First-principles data

K2 Mo1 O3 S1 (P-1, triclinic), Se replacing S (Se_S), site fraction 1/4
functional: DFT-r2SCAN
substitution energy: 0.39 eV

As3 Ga4 In2 Sb3 (P31m, trigonal), Sn replacing As (Sn_As), site fraction 1/9
functional: DFT-r2SCAN
lattice constant a: 7.412 Å
lattice constant c: 7.053 Å
mean distance from the doped site to its 4 nearest neighbours: 2.667 Å
change in volume per atom: 1.076 %

Ag3 In3 Zn1(0001) (P63/mmc, hexagonal), film 8.9 angstroms in thickness
functional: DFT-HSE06
remark: doubtful: it includes the strain energy of another functional's geometry
surface energy: 0.68 J/m²

Cu1 Mg3 Y2(10-10) (P63/mmc, hexagonal), film 10.2 angstroms in thickness
functional: r2SCAN+SOC
theoretical band gap: 0.00 eV